First-principles data

Cu4PtNi2Al in R-3m, at 3 GPa by DFT (PBEsol) -> density of states within about 0.2 eV of the Fermi level 0.501 states/eV per atom
yttrium monoaluminate in Cm, No. 8 by DFT (PBE) -> formation energy -3.12 eV/atom [expt.: YAlO3 (perovskite, Pnma): formation enthalpy = -1813.4 kJ/mol (298 K)]
Ca6SnPbO2 in Fm-3m, No. 225 by SevenNet-0 (machine-learned potential) -> bulk modulus 49 GPa
Heusler Ni2MnSn, ε_biax = +0.8% in the (111) plane by BLYP -> density of states within about 0.2 eV of the Fermi level 0.652 states/eV per atom, mean Fermi velocity 4.395 10⁵ m/s, spin polarisation near the Fermi level -29.25 %, largest spin moment on one atom 3.575 μB
In2AlP2As in P3m1, +3% biaxial strain in the (0001) plane by GW (G0W0 from PBE) -> calculated smallest direct gap 0.888 eV
B3P2As in I-4m2, No. 119, under uniaxial strain of +1% in the [100] direction by DFT (PBEsol) -> hole mass (harmonic mean over directions) 0.265 m_e, energy relative to the unstrained cell 1.291 meV/atom, uniaxial stress, positive in tension 3.458 GPa
Ta3NbO10 in Pmm2, No. 25 by DFT (PBE) -> formation energy -2.77 eV/atom
Na4SSe in P4/mmm, No. 123 by DFT-LDA -> volume 23.2 Å³/atom